{"compound": "C2H5 adsorbed on the α-cristobalite SiO2 (101) surface (4.9 single silanols nm⁻²)", "system": "non-dissociative adsorption, θ = 0.61 nm⁻²", "method": "r2SCAN+rVV10", "min. nonbonded d(C···H), C in adsorbate, H in surface [Å]": 2.09, "largest change in carbon-hydrogen bond length on adsorption [Å]": 0.003, "maximum adsorption-induced C–C bond length change [Å]": 0.001}
{"compound": "MgCp2 adsorbed on Si(110), with one H on each top Si atom", "system": "non-dissociative adsorption, θ = 0.80 nm⁻²", "method": "r2SCAN+rVV10", "min. nonbonded d(C···H), C in adsorbate, H in surface [Å]": 2.66}